isolated neutral Tc–I diatomic system, lowest-energy state found, zero impact parameter, as a function of c.m. collision energy by scalar-relativistic CCSD(T) (remark: not checked against measurements) → distance of closest approach (at 1000 eV) 0.713 Å, distance of closest approach (at 3000 eV) 0.513 Å
thermal ALD cycle TaI5 → purge → Al(CH3)2Cl → purge → H2 → purge for Al3Ta on the Al-terminated (110) surface of Al3Ta, doses: 10 Pa for 2 s then 100 Pa for 10 s then 100 Pa for 10 s, with 5 s purges by a mean-field microkinetic model on RPBE//rev-vdW-DF2 (worse than guessing on published processes) (remark: this model missed its lab check; growth from the precursor alone may be false; saturation is unsure, as dense layers rebuild the surface; self-limited growth, off the film's composition; the amount may depend on the film's assumed reach) → net Al growth per cycle (300 °C) 5.1 atoms/nm², net Ta growth per cycle (300 °C) 4.2 atoms/nm²
alpha-Al2O3 (R-3c, rhombohedral), Ag interstitial (Ag_{i}) by r2SCAN with HSE06 band edges (remark: a lower state may be missing) → lowest stable charge -1 e
Rh(acac)(CO) surface species (acac = 2,4-pentanedionate) on (111)-oriented Rh, acac: acetylacetonate by rev-vdW-DF2 → net Bader charge on the adsorbate -0.28 e, work function change on adsorption (one adsorbate per 1.57 nm²) -0.50 eV, highest harmonic wavenumber of the adsorbate 3044 cm-1